Computed values

We ran r2SCAN meta-GGA on Al5AsGa3Sb7 in P1 and found that its calculated band-gap energy is 0.65 eV.

We ran MACE-MPA-0 (machine-learned potential) on CSi9Sn2 in P3 and found that its K0 is 61 GPa.